* BaIrCu intermetallic [C2/m], (100) slab, 15.9 Å thick film: PBEsol DOS near E_F (about ±0.2 eV) 0.498 states/eV per atom
* Ti₅Sn intermetallic, film with its surfaces parallel to the (100) planes, around 8 angstroms thick, outermost titanium swapped out for hafnium: r2SCAN DOS near E_F (about ±0.2 eV) 0.963 states/eV per atom
* Ni3Ti-type TiPt₃, (0001) slab, 6.7 Å thick film: r2SCAN DOS near E_F (about ±0.2 eV) 0.651 states/eV per atom
* Sc₃Ru₃BP₂ [P6̄2m], (101̄0) slab, 11.3 Å thick film: PBEsol DOS near E_F (about ±0.2 eV) 0.455 states/eV per atom
* MnFe intermetallic [P6̄m2], (112̄0) slab, 8.5 Å thick film: PBEsol (remark: doubtful) DOS near E_F (about ±0.2 eV) 1.072 states/eV per atom, near-E_F spin polarization 0.50 %, largest atomic spin magnetic moment 2.973 μB
* SrAu₂Sn₂ intermetallic [P4/nmm]: PBEsol (remark: doubtful) DOS near E_F (about ±0.2 eV) 0.431 states/eV per atom
* ScHf2Zr4 [R-3m]: BEEF-vdW DOS near E_F (about ±0.2 eV) 1.082 states/eV per atom
* Sc4S [R-3m], (10-11) surface, 8.8 Å film: HSE12s (remark: doubtful: the cells may differ in a second way, such as a distortion that only some of them made, so their differences needn't come from the stated change) DOS near E_F (about ±0.2 eV) 0.957 states/eV per atom
* LaAl₂C₂ (lanthanum aluminum carbide) [P3̄m1]: r2SCAN DOS near E_F (about ±0.2 eV) 0.240 states/eV per atom
* IrRhPd [P-3m1], (10-10) surface, 9.4 Å film: r²SCAN+SOC DOS near E_F (about ±0.2 eV) 1.371 states/eV per atom
* SrCu₂In₅ intermetallic [C2/m]: HSE12 DOS near E_F (about ±0.2 eV) 0.244 states/eV per atom
* La₂AlSi (lanthanum aluminum silicide) [P2₁/m]: HSE06 DOS near E_F (about ±0.2 eV) 0.702 states/eV per atom
* Pt₃Ni₂Au intermetallic [P4/mmm], (110) slab, 3.9 Å thick film: LDA DOS near E_F (about ±0.2 eV) 1.649 states/eV per atom, near-E_F spin polarization -50.51 %, largest atomic spin magnetic moment 0.852 μB
* MnAl₆Si₂ (manganese aluminum silicide) [P6̄2m], (101̄0) slab, 17.7 Å thick film: HSE06 DOS near E_F (about ±0.2 eV) 0.235 states/eV per atom
* Ti2Sn, (10-10) film, about 8 Å thick: PBEsol+SOC DOS near E_F (about ±0.2 eV) 1.233 states/eV per atom
* YbCuAs2 [P4/nmm], (100) surface, 9.7 Å film: PBEsol DOS near E_F (about ±0.2 eV) 1.363 states/eV per atom
* Co₅Te₆ (cobalt telluride), film with its surfaces parallel to the (101̄1) planes, ~11 Å thick: r2SCAN DOS near E_F (about ±0.2 eV) 0.780 states/eV per atom
* Mo2PtC [P-3m1]: PBEsol DOS near E_F (about ±0.2 eV) 0.728 states/eV per atom, Fermi velocity averaged over the Fermi surface 4.303 10⁵ m/s, G_H 130.1 GPa, Young's modulus (Voigt–Reuss–Hill average) 340.1 GPa, single-crystal elastic constant C11 425.6 GPa, single-crystal elastic constant C12 193.6 GPa
* TaRuSi (tantalum ruthenium silicide) [P2₁/m], (010) slab, 3.7 Å thick film: PBEsol DOS near E_F (about ±0.2 eV) 0.775 states/eV per atom
* AuInSn intermetallic [F4̄3m], (110) slab, 4.7 Å thick film: HSEsol+SOC (remark: doubtful) DOS near E_F (about ±0.2 eV) 0.482 states/eV per atom
* ThAu₂In intermetallic, film with its surfaces parallel to the (110) planes, around 12 angstroms thick, outermost gold swapped out for silver: BEEF-vdW DOS near E_F (about ±0.2 eV) 0.546 states/eV per atom
* Ta₁₁Nb intermetallic [Cmmm], (010) slab, 20.9 Å thick film: HSEsol DOS near E_F (about ±0.2 eV) 1.008 states/eV per atom
* Ca₆ZnAl intermetallic [I4/mmm], (100) slab, 13.2 Å thick film: HSE06 (remark: doubtful) DOS near E_F (about ±0.2 eV) 0.705 states/eV per atom
* Mg2Ge [P-62m], (10-10) surface, 12.3 Å film: HSE06 DOS near E_F (about ±0.2 eV) 0.189 states/eV per atom